Computed values

With r2SCAN ΔSCF on r2SCAN+rVV10 geometries, we obtain for an F atom (bonded to Xe) of intact adsorbed XeF2 on amorphous Al2O3 with 7.2 F per nm² (coverage 0.90 per nm²) (remark: its lab check passed, but had no case like this; one small patch, and a learned potential made the glass; the surface is metastable, as it has a lower form; at best metastable, as a reacted form is lower; less sure, as electrons probably drifted into a level that the hole pulls down) a F 1s BE (vs. E_vac of the adsorbate-free surface, one-point calibration to experiment) of 692.15 eV. With r2SCAN ΔSCF on r2SCAN+rVV10 geometries, we obtain for an F atom (bonded to 3 Hf of the surface) of reacted F2 (split into 2 × F (on Hf)) on pristine (-111) facet of m-HfO₂ (at a coverage of 0.76/nm²) (remark: its lab check passed, but had no case like this; other products may be lower) a F 1s BE (vs. E_vac of the adsorbate-free surface, one-point calibration to experiment) of 689.30 eV.